Simulation summary

| crystal | symmetry | case | method | remark | result |
|---|---|---|---|---|---|
| Zr2RuSi3 | P63/mmc | - | DFT-HSE06 | - | theoretical VBM–CBM gap 0.00 eV |
| O1-nickel(IV) oxide | - | - | rev-vdW-DF2 | doubtful: it relaxed to a cell whose proportions differ from the given one's by over 8% | average volume per atom 9.8 Å³/atom |
| Cu6TiZr2Hf3 | Cmm2, No. 35 | cell parameters taken from Hf3Zr2TiAg6 | DFT-PBEsol | - | theoretical VBM–CBM gap 0.00 eV |
| GaMgSiN3 | Cc, No. 9 | -1% biaxial strain parallel to (001) | DFT-HSE06 | - | theoretical smallest direct gap 5.276 eV; energy relative to the unstrained structure 2.973 meV per atom; mean in-plane stress (negative in compression) -4.426 GPa |
| AlBNP | C2/m, No. 12 | 5 GPa | rev-vdW-DF2 | - | hole conductivity effective mass (directional harmonic mean) 0.616 m_0 |
| MoNi2Te6 | C2/m, No. 12 | - | r²SCAN+rVV10 | not the ground state | mass density 7.325 g/cm3; mean nearest-neighbour (NN) spacing 2.605 Å; unit-cell parameter a 13.53 Å; unit-cell parameter b 3.884 Å; unit cell dimension c 8.560 Å; ∠(a, c) of the conventional cell 99.38 deg |
| Al6NiRh3 | Amm2, No. 38 | 8 GPa | DFT-HSE06 | - | mean density of states in a window of roughly ±0.2 eV centred on EF 0.337 states/eV per atom |
| C4H14F2CoN2O6 | P2_1/c, No. 14 | - | DFT-PBEsol | without LO-TO splitting | ω_max(Γ) 3475 cm^-1 |